Crystal	Space group	System	Functional	Remark	Isotropic component of the ¹⁷⁷Hf hyperfine tensor [MHz]	¹⁷⁷Hf anisotropic hyperfine parameter b (A∥ = a + 2b) [MHz]
HfO2	Pca21	Al on Hf's site, charge +1, spin 1, about C1 symmetry, nucleus: Hf with 7 O at 2.08 to 2.22 Å, 2.16 Å from the atom with the most spin	DD-PBE0 on HSE06 geometries	a lower, rearranged state exists; the electron may be partly the host's own; the isotropic part lacks core polarization	-9.65	-0.41